{"compound": "Be", "space_group": "P63/mmc", "system": "in shear on (10-10) along [-12-10], other stresses relaxed", "method": "DFT (r2SCAN)", "shear component of the Cauchy stress at an imposed shear strain of 14.9% [GPa]": 14.4, "shear component of the Cauchy stress at an imposed shear strain of 16.2% [GPa]": 14.2, "shear component of the Cauchy stress at an imposed shear strain of 17.5% [GPa]": 13.8}
{"compound": "cubic CdSe (cadmium selenide)", "space_group": "F-43m", "system": "under (111)[11-2] shear, all other stress components relaxed", "method": "RPBE", "shear component of the Cauchy stress at an imposed shear strain of 1.4% [GPa]": 0.15, "shear component of the Cauchy stress at an imposed shear strain of 3.5% [GPa]": 0.37, "shear component of the Cauchy stress at an imposed shear strain of 7% [GPa]": 0.69, "shear component of the Cauchy stress at an imposed shear strain of 10.5% [GPa]": 0.97, "shear component of the Cauchy stress at an imposed shear strain of 14% [GPa]": 1.21, "shear component of the Cauchy stress at an imposed shear strain of 17.5% [GPa]": 1.42}
{"compound": "cubic NbN (niobium mononitride)", "space_group": "Fm-3m", "system": "under (111)[-1-12] shear, all other stress components relaxed", "method": "DFT (r2SCAN)", "remark": "in r2SCAN the structure is unstable, or nearly so, even before it's strained", "shear component of the Cauchy stress at an imposed shear strain of 1.4% [GPa]": 1.90, "shear component of the Cauchy stress at an imposed shear strain of 3.5% [GPa]": 5.16, "shear component of the Cauchy stress at an imposed shear strain of 7% [GPa]": 10.9, "shear component of the Cauchy stress at an imposed shear strain of 10.5% [GPa]": 15.9, "shear component of the Cauchy stress at an imposed shear strain of 14% [GPa]": 19.0, "shear component of the Cauchy stress at an imposed shear strain of 17.5% [GPa]": 20.4}
{"compound": "BAs", "space_group": "F-43m", "system": "under a constant hydrostatic pressure of 8 GPa, in shear on (111) along [11-2], other stresses relaxed, stress and strain counted from the hydrostatic state", "method": "DFT (PBEsol)", "shear component of the Cauchy stress at an imposed shear strain of 1.4% [GPa]": 1.68, "shear component of the Cauchy stress at an imposed shear strain of 3.5% [GPa]": 4.07, "shear component of the Cauchy stress at an imposed shear strain of 7% [GPa]": 7.70, "shear component of the Cauchy stress at an imposed shear strain of 10.5% [GPa]": 10.7, "shear component of the Cauchy stress at an imposed shear strain of 14% [GPa]": 12.8, "shear component of the Cauchy stress at an imposed shear strain of 17.5% [GPa]": 14.5}